{"compound": "tetragonal Mo3Hf4C3N4", "space_group": "I4mm, #107", "method": "PET-OMat-S (machine-learned potential)", "formation energy [eV per atom]": -0.8}
{"compound": "rhombohedral GaInAsSb", "space_group": "R3m, #160", "system": "at a pressure of 6 GPa", "method": "GGA-PBE", "lattice constant a [Å]": 4.240, "lattice constant c [Å]": 20.77, "density [g/cm³]": 5.873, "mean distance to the nearest neighbour [Å]": 2.507, "shortest distance from In to its first shell of neighbours [Å]": 2.598, "longest distance from In to its first shell of neighbours [Å]": 2.767}
{"compound": "Mo2W2S5Se3", "system": "two-dimensional crystal, +3.6% in-plane uniaxial strain perpendicular to the shortest lattice vector", "method": "GGA-PBEsol", "electron effective mass [electron masses]": 0.38}
{"compound": "tetragonal AgNaBr2", "space_group": "P4/mmm, #123", "method": "PET-MAD-S 1.6 (machine-learned potential)", "shear modulus (Hill average) [GPa]": 13.40, "Young's modulus (Hill average) [GPa]": 35.64, "elastic constant C11 [GPa]": 51.23, "elastic constant C12 [GPa]": 31.87, "elastic constant C13 [GPa]": 21.35, "elastic constant C33 [GPa]": 63.15}
{"compound": "monoclinic InB2N2Sb", "space_group": "Cm, #8", "system": "at a pressure of 3 GPa", "method": "GGA-PBE", "remark": "doubtful: the gap is so narrow that the bands may be crossed or inverted", "calculated band gap [eV]": 0.1}
{"compound": "Co3Pd", "space_group": "Imm2", "system": "-1% uniaxial strain along [100]", "method": "GGA-PBEsol", "lattice constant a [Å]": 2.543, "lattice constant b [Å]": 8.209, "lattice constant c [Å]": 4.410, "density [g/cm³]": 10.22, "mean distance to the nearest neighbour [Å]": 2.482, "shortest distance from Pd to its first shell of neighbours [Å]": 2.511}
{"compound": "monoclinic Cu2SnCdO4", "space_group": "C2, #5", "method": "LDA+U", "largest spin moment on one atom [μB]": 0.638}
{"compound": "trigonal AlInP2", "space_group": "P3m1, #156", "method": "HSE06@PBE", "calculated smallest direct gap [eV]": 2.422, "measured": "Al0.5In0.5P (alloy, F-43m): smallest direct gap 2.61 eV (film, 6e+17 carriers per cm³, p-type cladding layer in laser structure, photoreflectance)"}
{"compound": "monoclinic Ga4PAs3", "space_group": "Pc, #7", "system": "+3% (010) biaxial strain", "method": "PET-OMat-S (machine-learned potential)", "volume [Å³ per atom]": 24}
{"compound": "trigonal GaInCu2O4", "space_group": "P-3m1, #164", "method": "RPBE", "lowest optical phonon at the zone centre (negative if imaginary) [cm⁻¹]": 33.60}
{"compound": "tetragonal NbKO3", "system": "uniaxial strain ∥ [100]: +2.4%, transverse dimensions constant", "method": "GGA-PBEsol", "calculated band gap [eV]": 1.5}
{"compound": "monoclinic PtGe4Se2Te3", "space_group": "Cm, #8", "method": "PET-MAD-S 1.6 (machine-learned potential)", "formation energy [eV per atom]": -0.1}
{"compound": "orthorhombic Ga3InSb3As", "space_group": "Amm2, #38", "method": "PBE+D3", "volume [Å³ per atom]": 30}
{"compound": "tetragonal Cu2ClF", "space_group": "P4/mmm, #123", "method": "SevenNet-l3i5 (machine-learned potential)", "remark": "doubtful: it relaxed to a cell whose proportions differ from the given one's by over 8%", "formation energy [eV per atom]": -0.5}
{"compound": "rhombohedral La2GeCl2", "space_group": "R-3m, #166", "method": "HSE", "calculated band gap [eV]": 0.6}
{"compound": "orthorhombic NiPdSi2", "space_group": "Pmc2_1, #26", "system": "uniaxial strain ∥ [100]: -2.4%, transverse dimensions constant", "method": "GGA-PBEsol", "mean distance to the nearest neighbour [Å]": 2.313, "shortest distance from Si to its first shell of neighbours [Å]": 2.288, "longest distance from Si to its first shell of neighbours [Å]": 2.663}